Computed values

At the vdW-DF-C09 level, Ga on the Sn site in tin platinum selenide (SnPtSe4) in P-3m1, #164 (1 out of 4) shows a D(E) averaged from about 0.4 eV below to about 0.4 eV above E_F of 0.215 states/eV per atom.
According to DFT-r2SCAN, S4 Sc1 Si4 V2 Y1 in I4mm, #107 has a D(E) averaged from about 0.4 eV below to about 0.4 eV above E_F of 0.402 states/eV per atom.
According to PBE+D3(BJ), Mo1 Re1 S3 Te1 in P3m1, #156 has a D(E) averaged from about 0.4 eV below to about 0.4 eV above E_F of 0.320 states/eV per atom.
At the DFT-PBE level, epsilon-titanium monoxide shows a D(E) averaged from about 0.4 eV below to about 0.4 eV above E_F of 0.204 states/eV per atom.
According to DFT-PBE, Al on the Si site (8-fold site) in calcium silicide (Ca5Si3) in Fmmm, #69 (1 out of 12) (remark: doubtful) has a D(E) averaged from about 0.4 eV below to about 0.4 eV above E_F of 0.459 states/eV per atom.
According to DFT (LDA), C3 N1 Ti4 in Pm-3m, #221 has a D(E) averaged from about 0.4 eV below to about 0.4 eV above E_F of 0.243 states/eV per atom.
According to rev-vdW-DF2, Fe6 S1 Se5 in Pm, #6 has a D(E) averaged from about 0.4 eV below to about 0.4 eV above E_F of 0.758 states/eV per atom.
According to AM05, SrMg2 in P63/mmc has a D(E) averaged from about 0.4 eV below to about 0.4 eV above E_F of 0.708 states/eV per atom.